First-principles data

We ran LAK on r2SCAN geometries on a Zn atom (bonded to 5 O; 3.87 Å from the defect) at interstitial H (charge -1; as a hydroxyl; nearest metals In at 2.6 Å, In at 2.6 Å, Ga at 2.7 Å, Zn at 2.8 Å and In at 3.1 Å) in a-In–Ga–Zn–O with cation ratio In:Ga:Zn = 3:1:2 (remark: such values missed their lab check; a learned potential made the glass; it may ionize in a larger cell; metals trap two of the electrons, and in HSE06 such forms are almost never as stable as charge +1) and found that its electric quadrupole interaction constant C_Q(⁶⁷Zn) is 27.3 MHz.
We ran HSE06 on r2SCAN geometries on a Zn atom (with a share of the trapped electrons; neighbours O at 1.95, 1.97 and 2.02 Å; nearest metal Ga at 2.54 Å; 1.49 Å from the defect) at an O vacancy (charge 0; the missing O was bonded to 1 In, 1 Ga and 2 Zn; nearest metals Ga at 1.5 Å, Zn at 1.5 Å, In at 2.2 Å, Zn at 2.5 Å and Zn at 3.6 Å) in amorphous InGaZnO4 (cooled at 3 K/ps) (remark: such values missed their lab check; a learned potential made the glass; the sign means little, as η is near 1) and found that its electric quadrupole interaction constant C_Q(⁶⁷Zn) is 11.3 MHz and its electric field gradient asymmetry parameter is 0.93.
When a Zn atom (bonded to 4 O at 1.95 to 2.02 Å) in amorphous InZnO_x (In/Zn = 1/3) (defect-free, quenched sample 3) is calculated with DFT (r2SCAN) (remark: such values missed their lab check; a learned potential made the glass), the electric quadrupole interaction constant C_Q(⁶⁷Zn) is -13.3 MHz and the electric field gradient asymmetry parameter is 0.86.
We ran DFT (r2SCAN) on a Zn atom (bonded to 5 O; 3.86 Å from the defect) at an O vacancy holding one H (charge -1; as H on metal; the missing O was bonded to 1 In, 1 Ga and 2 Zn; nearest metals Zn at 2.0 Å, Ga at 2.0 Å, In at 2.1 Å, Zn at 2.3 Å and Zn at 3.4 Å) in a-In–Ga–Zn–O with cation ratio In:Ga:Zn = 1:1:2 (remark: such values missed their lab check; a learned potential made the glass; it may ionize in a larger cell; metals trap two of the electrons, and in HSE06 such forms are almost never as stable as charge +1; the sign means little, as η is near 1) and found that its electric quadrupole interaction constant C_Q(⁶⁷Zn) is 22.3 MHz and its electric field gradient asymmetry parameter is 0.95.
We ran HSE06 on r2SCAN geometries on a Zn atom (bonded to 5 O at 1.99 to 2.22 Å) in amorphous InZnO_x (In/Zn = 2/1) (defect-free, quenched sample 1) (remark: such values missed their lab check; a learned potential made the glass) and found that its electric quadrupole interaction constant C_Q(⁶⁷Zn) is 10.1 MHz.
We ran LAK on r2SCAN geometries on a Zn atom (bonded to 4 O; 3.13 Å from the defect) at interstitial H (charge -1; as a hydroxyl; nearest metals Zn at 2.3 Å, Zn at 2.4 Å, Ga at 2.5 Å, Zn at 2.5 Å and Zn at 2.6 Å) in amorphous Ga-Zn oxide (Ga:Zn = 1:5) (remark: such values missed their lab check; a learned potential made the glass; it may ionize in a larger cell; metals trap two of the electrons, and in HSE06 such forms are almost never as stable as charge +1; includes a lasting rearrangement of the glass) and found that its electric quadrupole interaction constant C_Q(⁶⁷Zn) is 19.0 MHz.
We ran r2SCAN with semicore states on a Zn atom (bonded to 4 O at 1.89 to 2.10 Å) in amorphous In-Ga-Zn oxide (In:Ga:Zn = 1:2:1) (defect-free, quenched sample 2) (remark: such values missed their lab check; a learned potential made the glass) and found that its electric quadrupole interaction constant C_Q(⁶⁷Zn) is 22.9 MHz.
We ran DFT (r2SCAN) on a Zn atom (bonded to 3 O; 2.47 Å from the defect) at interstitial H (charge +1; as a hydroxyl; nearest metals Zn at 2.4 Å, Zn at 2.5 Å, Zn at 2.5 Å, Zn at 2.6 Å and Ga at 2.8 Å) in a-In–Ga–Zn–O with cation ratio In:Ga:Zn = 1:3:6 (remark: such values missed their lab check; a learned potential made the glass) and found that its electric quadrupole interaction constant C_Q(⁶⁷Zn) is 51.3 MHz and its electric field gradient asymmetry parameter is 0.16.
We ran DFT (r2SCAN) on a Zn atom (bonded to 4 O; 3.56 Å from the defect) at an O vacancy holding two H (charge +2; as one H on metal and a hydroxyl; the missing O was bonded to 4 In and 1 Zn; nearest metals Zn at 2.0 Å, In at 2.3 Å, In at 2.6 Å, In at 2.7 Å and In at 2.8 Å) in amorphous InZnO_x (In/Zn = 5/1) (remark: such values missed their lab check; a learned potential made the glass) and found that its electric quadrupole interaction constant C_Q(⁶⁷Zn) is 18.4 MHz and its electric field gradient asymmetry parameter is 0.73.
When a Zn atom (bonded to 4 O; 2.40 Å from the defect) at interstitial H (charge -1; as a hydroxyl; nearest metals Zn at 2.4 Å, In at 2.5 Å, Zn at 2.7 Å, Zn at 2.7 Å and In at 2.9 Å) in a-In–Ga–Zn–O with cation ratio In:Ga:Zn = 2:1:2 is calculated with LAK on r2SCAN geometries (remark: such values missed their lab check; a learned potential made the glass; metals trap two of the electrons, and in HSE06 such forms are almost never as stable as charge +1; includes a lasting rearrangement of the glass; the sign means little, as η is near 1), the electric quadrupole interaction constant C_Q(⁶⁷Zn) is -16.3 MHz.
We ran DFT (r2SCAN) on a Zn atom (bonded to 4 O at 1.97 to 2.02 Å) in amorphous InZnO_x (In/Zn = 1/1) (defect-free, quenched sample 4) (remark: such values missed their lab check; a learned potential made the glass) and found that its electric quadrupole interaction constant C_Q(⁶⁷Zn) is 32.0 MHz and its electric field gradient asymmetry parameter is 0.21.
We ran LAK on r2SCAN geometries on a Zn atom (bonded to 4 O; 3.06 Å from the defect) (the higher in coupling of 2 such) at an O vacancy holding one H (charge -1; as H on metal; the missing O was bonded to 2 Ga and 1 Zn; nearest metals Ga at 1.4 Å, Zn at 1.5 Å, Ga at 2.1 Å, Zn at 3.1 Å and Ga at 3.3 Å) in amorphous GaZnO_x (Ga/Zn = 2/1) (remark: such values missed their lab check; a learned potential made the glass; metals trap two of the electrons, and in HSE06 such forms are almost never as stable as charge +1; the sign means little, as η is near 1) and found that its electric quadrupole interaction constant C_Q(⁶⁷Zn) is 26.0 MHz.
When a Zn atom (bonded to 4 O at 1.94 to 2.47 Å) in amorphous Ga-Zn oxide (Ga:Zn = 1:2) (defect-free, quenched sample 2) is calculated with LAK on r2SCAN geometries (remark: such values missed their lab check; a learned potential made the glass), the electric quadrupole interaction constant C_Q(⁶⁷Zn) is 39.8 MHz.
We ran DFT (r2SCAN) on a Zn atom (bonded to 4 O; 2.44 Å from the defect) at an O vacancy holding one H (charge +1; as H on metal; the missing O was bonded to 2 In and 2 Zn; nearest metals In at 1.9 Å, Zn at 1.9 Å, In at 2.4 Å, Zn at 2.4 Å and Zn at 3.7 Å) in amorphous In-Ga-Zn oxide (In:Ga:Zn = 2:1:3) (remark: such values missed their lab check; a learned potential made the glass) and found that its electric quadrupole interaction constant C_Q(⁶⁷Zn) is 19.4 MHz and its electric field gradient asymmetry parameter is 0.53.
We ran DFT (r2SCAN) on a Zn atom (bonded to 4 O at 1.92 to 2.10 Å) in a-In–Ga–Zn–O with cation ratio In:Ga:Zn = 4:2:3 (defect-free, quenched sample 2) (remark: such values missed their lab check; a learned potential made the glass) and found that its electric quadrupole interaction constant C_Q(⁶⁷Zn) is 27.6 MHz and its electric field gradient asymmetry parameter is 0.65.
We ran LAK on r2SCAN geometries on a Zn atom (bonded to 4 O; 3.18 Å from the defect) at interstitial H (charge -1; as a hydroxyl; nearest metals In at 2.5 Å, In at 2.6 Å, Zn at 2.6 Å, Zn at 2.7 Å and In at 2.9 Å) in a-In–Ga–Zn–O with cation ratio In:Ga:Zn = 5:1:6 (remark: such values missed their lab check; a learned potential made the glass; it may ionize in a larger cell; metals trap two of the electrons, and in HSE06 such forms are almost never as stable as charge +1; includes a lasting rearrangement of the glass; the sign means little, as η is near 1) and found that its electric quadrupole interaction constant C_Q(⁶⁷Zn) is -27.6 MHz.
We ran HSE06 on r2SCAN geometries on a Zn atom (bonded to 4 O; 3.39 Å from the defect) at interstitial H (charge +1; as a hydroxyl; nearest metals Zn at 2.3 Å, Zn at 2.4 Å, Zn at 2.5 Å, Zn at 2.6 Å and In at 2.7 Å) in a-In–Ga–Zn–O with cation ratio In:Ga:Zn = 1:1:4 (remark: such values missed their lab check; a learned potential made the glass) and found that its electric quadrupole interaction constant C_Q(⁶⁷Zn) is 19.7 MHz.
When a Zn atom (bonded to 4 O at 1.93 to 1.99 Å) in amorphous In-Ga-Zn oxide (In:Ga:Zn = 2:1:1) (defect-free, quenched sample 1) is calculated with HSE06 on r2SCAN geometries (remark: such values missed their lab check; a learned potential made the glass), the electric quadrupole interaction constant C_Q(⁶⁷Zn) is 16.0 MHz.
We ran HSE06 on r2SCAN geometries on a Zn atom (bonded to 5 O; 3.11 Å from the defect) at interstitial H (charge +1; as a hydroxyl; nearest metals Zn at 2.3 Å, Zn at 2.6 Å, In at 2.6 Å, In at 2.6 Å and Ga at 2.8 Å) in a-In–Ga–Zn–O with cation ratio In:Ga:Zn = 5:1:3 (remark: such values missed their lab check; a learned potential made the glass) and found that its electric quadrupole interaction constant C_Q(⁶⁷Zn) is 17.8 MHz.
When a Zn atom (bonded to 3 O and 1 H; to 4 O without the defect; 1.71 Å from the defect) at an O vacancy holding one H (charge +1; as H on metal; the missing O was bonded to 2 Ga and 2 Zn; nearest metals Zn at 1.8 Å, Zn at 2.0 Å, Ga at 2.5 Å, Zn at 3.0 Å and Ga at 3.0 Å) in amorphous GaZnO_x (Ga/Zn = 1/1) is calculated with HSE06 on r2SCAN geometries (remark: such values missed their lab check; a learned potential made the glass), the electric quadrupole interaction constant C_Q(⁶⁷Zn) is -13.8 MHz.
We ran DFT (r2SCAN) on a Zn atom (bonded to 4 O at 1.86 to 2.01 Å) in a-In–Ga–Zn–O with cation ratio In:Ga:Zn = 1:4:1 (defect-free, quenched sample 1) (remark: such values missed their lab check; a learned potential made the glass) and found that its electric quadrupole interaction constant C_Q(⁶⁷Zn) is -22.5 MHz and its electric field gradient asymmetry parameter is 0.32.
When a Zn atom (bonded to 4 O; 3.82 Å from the defect) at an O vacancy (charge 0; the missing O was bonded to 3 In; nearest metals In at 1.8 Å, In at 1.9 Å, In at 2.3 Å, Zn at 3.1 Å and Zn at 3.2 Å) in amorphous InZnO_x (In/Zn = 1/5) is calculated with DFT (r2SCAN) (remark: such values missed their lab check; a learned potential made the glass), the electric quadrupole interaction constant C_Q(⁶⁷Zn) is 23.8 MHz and the electric field gradient asymmetry parameter is 0.86.